## C<sub>16</sub>H<sub>11</sub>ClO in P1, #1
RS-DDH results
theoretical energy band gap: 4.1 eV

## Pd<sub>3</sub>InSn<sub>2</sub> in P-6m2, #187, at 1 GPa
hybrid DFT (HSE06) results
theoretical energy band gap: 0.0 eV

## Pb3STeSe in C2/m, biaxial ε∥ = +2.4%, (100) plane
MVS results
theoretical energy band gap: 0.6 eV

## W<sub>2</sub>Mo<sub>2</sub>S<sub>5</sub>Te<sub>3</sub> in P3m1, #156, -1.6% uniaxial strain along [11-20]
rev-vdW-DF2 results
theoretical energy band gap: 0.2 eV

## VCo<sub>3</sub> in P6<sub>3</sub>/mmc, #194
hybrid DFT (HSE06) results
theoretical energy band gap: 0.0 eV

## Mg3Nb6O11 in P-3m1, -0.75% biaxial strain in the (0001) plane
MN12-SX results
theoretical energy band gap: 1.3 eV

## LiO<sub>2</sub>Br in P4<sub>2</sub>/ncm, #138, -1.2% biaxial strain in the (001) plane
r2SCAN-L results
theoretical energy band gap: 1.7 eV

## K2CAs2 in I4/mmm
SCAN0 results
theoretical energy band gap: 2.7 eV

## Ca2MgPt4Al3 in P-4m2
hybrid DFT (HSE06) results
theoretical energy band gap: 0.0 eV

## In3Te2 in R-3m
TASK results
theoretical energy band gap: 0.0 eV

## ThSi2-type YSi<sub>2</sub> in I4<sub>1</sub>/amd, #141
MS-B86bl results
theoretical energy band gap: 0.0 eV
measured: YSi2 (phase not stated): band gap = 0 eV (metallic, no gap)

## Mg<sub>2</sub>Ta<sub>2</sub>O<sub>7</sub> in Fd-3m, #227
hybrid DFT (HSE06) results
theoretical energy band gap: 4.5 eV

## ZrTiNi2Si2 in P-4m2
DD-RSH-CAM results
theoretical energy band gap: 0.6 eV

## Ca<sub>3</sub>La<sub>6</sub>BC<sub>2</sub>Sn<sub>3</sub> in C2/m, #12
MS1 results
theoretical energy band gap: 0.0 eV

## alpha-MoB<sub>2</sub>, +1.5% biaxial strain in the (11-20) plane
DFT-PBEsol results
theoretical energy band gap: 0.0 eV
measured: unstrained MoB2 (hexagonal, P6/mmm): band gap = 0 eV (metallic, no gap)

## NbPdSi in Pnma, #62, +2% biaxial strain in the (001) plane
r2SCAN+SOC results
theoretical energy band gap: 0.0 eV

## InAl<sub>3</sub>As<sub>2</sub>P<sub>2</sub> in P3m1, #156, -1% uniaxial strain along [11-20]
DFT-PBEsol results
theoretical energy band gap: 1.3 eV

## FeB in Pnma, #62, no spin
BLYP results
theoretical energy band gap: 0.0 eV
measured: FeB (Pnma): band gap = 0 eV (a metal, no gap)

## C<sub>10</sub>H<sub>20</sub>MgO<sub>12</sub> in P-1, #2, at 0.5 GPa
HSE06+D3(BJ) results
theoretical energy band gap: 4.2 eV

## C<sub>3</sub>Se<sub>2</sub> in Cmce, #64
HSE06+D3(BJ) results
theoretical energy band gap: 1.9 eV

## Fe2PdNi5 in Pbam, +1% biaxial strain in the (001) plane
N12 results
theoretical energy band gap: 0.0 eV

## PdSn<sub>4</sub> in Ccce, #68, +3% biaxial strain in the (001) plane
DFT (r2SCAN) results
theoretical energy band gap: 0.0 eV

## Ta<sub>5</sub>WFe<sub>4</sub> in P4/mmm, #123, at 3 GPa
hybrid DFT (HSE06) results
theoretical energy band gap: 0.0 eV

## Mg2Hg2Se3Te in R3m
hybrid DFT (HSE06) results
theoretical energy band gap: 0.4 eV